Task: estimate the RPBE//r2SCAN+rVV10 result for the reaction PH2C(CH3)3(g) → PHC(CH3)3* + H* (dissociative adsorption) at two neighbouring rebonded atoms at a step's foot (bare Si and bare Si) on stepped Si(001)-(2×1) with rebonded SB steps, H-terminated except at the reaction site (cell cross-section 4.73 nm² parallel to the surface) (remark: r2SCAN+rVV10 missed its lab check on barriers).
Answer: activation energy from the adsorbed state 0.20 eV, transition-state energy relative to the separated reactants -0.55 eV and E_a,rev 1.31 eV

Task: estimate the rev-vdW-DF2 on r2SCAN+rVV10 geometries result for the reaction Si-CH3 + H2 → Si-H + CH4 of one molecule with one Si-CH3 bond in porous organosilicate glass (SiCOH) with two methyl groups to three Si (modelled as Si27C18O45H54) (at the bond with the lowest transition state found) (remark: barely checked against measurements; the glass is a bond-switching model; probably about 0.2 eV too low, to judge by coupled cluster on molecules).
Answer: E_TS − E(lowest state of the molecule beside the bond) 2.95 eV

Q: What does r2SCAN+rVV10 give for the reaction phenol → C6H5O* + H* (by C-H scission, with the H going to the surface's N) on clean TiN (100) facet (cell footprint 1.16 nm²) (remark: this method missed its lab check on barriers)?
A: The activation barrier from the adsorbed state is 1.33 eV and the transition-state energy relative to the separated reactants is 0.21 eV.

Task: estimate the rev-vdW-DF2//r2SCAN+rVV10 result for the reaction MeSH → SMe* + H* (by S-H scission; MeSH = methanethiol) on clean (0001) surface of ruthenium (cell footprint 1.01 nm²) (remark: r2SCAN+rVV10 missed its lab check on barriers).
Answer: activation barrier from the adsorbed state 0.18 eV and transition-state energy relative to the separated reactants -1.39 eV

Q: What does HSE06-D3(BJ)//r2SCAN+rVV10 give for the reaction Ga (second layer) + Si (top layer) → Ga (top layer) + Si (second layer) (direct exchange between the top two layers; the two bonded atoms swap places directly, with no adatom or vacancy to help) on clean silicon (001) 2×1 surface under an equibiaxial in-plane strain of +1.5% (cell cross-section 2.44 nm² parallel to the surface) (remark: not checked against measurements; a bare dimer is flat rather than buckled in some state; its electronic state is in doubt; on this stretched face a flat dimer may be lower)?
A: The activation energy E_a is 1.64 eV and the E_a,rev is 2.07 eV.

Q: What does ωB97M-V//r2SCAN+rVV10 give for the reaction OH* + AcOH → OAc* + H2O (AcOH = acetic acid) on amorphous TiO2 with 4.1 OH per 100 Å² of surface (cell footprint 1.46 nm²) (remark: r2SCAN+rVV10 missed its lab check on barriers; one patch of a glass that a learned potential made)?
A: The activation barrier from the adsorbed state is 0.27 eV and the transition-state energy relative to the separated reactants is -1.01 eV.

Q: What does ωB97M-V//r2SCAN+rVV10 give for the reaction Ru(dmpd)2 → Ru(dmpd)* + dmpd* (Ru(dmpd)2 = bis(2,4-dimethylpentadienyl)ruthenium) on amorphous HfO2 with 6.7 OH per 100 Å² of surface (cell footprint 1.19 nm²) (remark: r2SCAN+rVV10 missed its lab check on barriers; a lower path may exist; crowded by its periodic images; one patch of a glass that a learned potential made; other bonds change too; the saddle may be that of another motion)?
A: The activation barrier from the adsorbed state is 3.06 eV and the transition-state energy relative to the separated reactants is 1.43 eV.

Task: estimate the HSE06-D3(BJ)//r2SCAN+rVV10 with a ωB97M-V cluster correction result for the etch step (*O)3SnF + H2O(g) → (*O)2SnF(OH)···*OH (H2O adding across the Sn-O back bond; Sn in place of the reacting Si atom) on hydroxylated (101) face of α-cristobalite (SiO2) bearing 4.9 Q³ silanols per nm² (computational cell spanning 1.63 nm² in the surface plane) (remark: r2SCAN+rVV10 missed its lab check on barriers).
Answer: activation energy from the adsorbed state 0.79 eV, transition-state energy relative to the separated reactants -0.14 eV and E_a,rev 0.48 eV

Task: estimate the rev-vdW-DF2//r2SCAN+rVV10 result for the ligand transfer F* + BCl3 → Cl* + BFCl2, which hands Cl to a top Zr atom (originally bonded to 5 F and 3 O) on fluorinated monoclinic ZrO2(-111), with 18.0 F per nm² (1.33 nm² cell) (remark: r2SCAN+rVV10 missed its lab check on barriers; a higher saddle may lie on the way; the starting site has a lower form; the surface is metastable, as it has a lower form).
Answer: activation energy from the adsorbed state 0.54 eV, transition-state energy relative to the separated reactants 0.21 eV and E_a,rev (from an intermediate) 0.10 eV

Q: What does optB88-vdW//r2SCAN+rVV10 give for the reaction RuO4 → RuO4* (in which the surface's Si-N bond parts) at a full inhibitor layer of butylamine (bound by BuNH2 → C4H11N*; 1.7 per nm²), less one molecule per cell, on a-Si3N4 with 4.3 NH2/nm² and 4.3 NH/nm² (cell footprint 1.16 nm²) (remark: not checked against measurements; a lower path may exist; from a constrained structure, not a true saddle; its edge-sharing tetrahedra may be unusually reactive; one patch of a glass that a learned potential made; the adsorbed precursor is ionized, so this holds only at about one per cell; the slab has a lower form)?
A: The activation barrier from the adsorbed state is 2.58 eV.

Task: estimate the ωB97M-V//r2SCAN+rVV10 result for the reaction N-H* + Hf(MeCp)2Me(OMe) → N-Hf(MeCp)2Me* + MeOH (with that N pulled off the surface, so that the unit has no bond to the surface; Hf(MeCp)2Me(OMe) = methoxo(methyl)bis(methylcyclopentadienyl)hafnium) on AlN(0001), with NH2 on three in four of the top Al atoms and NH3 on the rest (1.00 nm² cell) (remark: r2SCAN+rVV10 missed its lab check on barriers; a higher saddle may lie on the way; the polar slab has an unscreened field).
Answer: activation barrier from the adsorbed state 2.48 eV and transition-state energy relative to the separated reactants 1.55 eV

Task: estimate the RPBE//r2SCAN+rVV10 result for the reaction Ru(PhEt)(Et-chd) → C16H21Ru* + H* (by C-H scission; Ru(PhEt)(Et-chd) = (1-ethyl-1,4-cyclohexadiene)(ethylbenzene)ruthenium) on clean (110) surface of molybdenum (cell footprint 1.12 nm²) (remark: r2SCAN+rVV10 missed its lab check on barriers; crowded by its periodic images; the adsorbed molecule has a nearly broken bond).
Answer: activation barrier from the adsorbed state 0.09 eV

Q: What does r2SCAN+rVV10 give for the ligand transfer F* + AlH(CH3)2 → H* + AlF(CH3)2, which hands H to the added Al atom (originally bonded to 5 F) on α-AlF3(01-12) with one added AlF3 unit (1.92 nm² cell) (remark: this method missed its lab check on barriers; a lower path may exist; no saddle was found; the barrier may be largely the molecule's release from another site)?
A: The activation energy from the adsorbed state is 2.30 eV.

Task: estimate the RPBE//r2SCAN+rVV10 result for the reaction SiCl2(g) + CH3* → CH2(SiHCl2)* (insertion in a surface bond) at a surface Si atom on otherwise H-covered 4H-SiC(0001) (neighbouring Si site occupied by H, cell area 0.98 nm²) (remark: not checked against measurements).
Answer: activation energy from the adsorbed state 1.99 eV, transition-state energy relative to the separated reactants 2.15 eV, E_a,rev 2.92 eV and overall energy barrier (largest rise from any state to a later one) 2.15 eV

Task: estimate the RPBE//r2SCAN+rVV10 result for the reaction H(g) + Cl* → HCl(g) (abstraction by a radical) at a surface Ge atom on Cl/Ge(110) (cell cross-section 1.36 nm² parallel to the surface) (remark: r2SCAN+rVV10 missed its lab check on barriers; includes the strain of a crowded layer).
Answer: activation energy from the adsorbed state 0.03 eV, transition-state energy relative to the separated reactants 0.07 eV, E_a,rev (from adsorbed products) 2.04 eV and energetic span δE, max(E_j − E_i) with state j after state i, desorption included 0.07 eV

Task: estimate the HSE06-D3(BJ)//r2SCAN+rVV10 with a ωB97M-V cluster correction result for the etch step (*Ge)(*GeH)(*Si)SiH + HF(g) → (*GeH)(*Si)SiHF + *GeH (HF breaking the Si-Ge back bond) on H-terminated Si0.5Ge0.5(100)-(2×1) with one H per dimer atom (reactant geometry at Si: r(Si–H) = 1.49, r(Si–Si) = 2.36, r(Si–Ge) = 2.40 and 2.45 Å, scissile bond 2.40 Å, A_cell = 1.22 nm²) (remark: r2SCAN+rVV10 missed its lab check on barriers; one random arrangement of the alloy).
Answer: activation energy from the adsorbed state 1.73 eV, transition-state energy relative to the separated reactants 1.53 eV and E_a,rev 1.92 eV